CHGNet 0.3.0 (machine-learned potential) run on La3V2O7 in I4/mmm (remark: not the ground state) finished: lowest zone-center optical phonon frequency (negative if imaginary) = -153.5 cm⁻¹
GGA-PBEsol run on Ba2ScTaO6 in No. 123 finished: lowest zone-center optical phonon frequency (negative if imaginary) = -48.99 cm⁻¹
CHGNet 0.3.0 (machine-learned potential) run on PbMoF6 in No. 148 finished: lowest zone-center optical phonon frequency (negative if imaginary) = 78.50 cm⁻¹
SevenNet-0 (machine-learned potential) run on La2YIn3Te6 in No. 12 finished: lowest zone-center optical phonon frequency (negative if imaginary) = 18.09 cm⁻¹
EAM (force field) run on FeCo3Au3 in No. 8 finished: lowest zone-center optical phonon frequency (negative if imaginary) = 62.71 cm⁻¹
Stillinger-Weber (force field) run on ordered Cd0.6Hg0.4S0.8Se0.2 in No. 119 finished: lowest zone-center optical phonon frequency (negative if imaginary) = 49.25 cm⁻¹
PET-OMat-S (machine-learned potential) run on HgBe3S3Se in No. 25 finished: lowest zone-center optical phonon frequency (negative if imaginary) = 40.31 cm⁻¹
GGA-PBEsol run on orthorhombic BeSiN2, ε_[010] = -1.6%, uniaxial finished: lowest zone-center optical phonon frequency (negative if imaginary) = 288.6 cm⁻¹, average electronic part of the relative permittivity = 4.599, directionally averaged long-wavelength refractive index = 2.144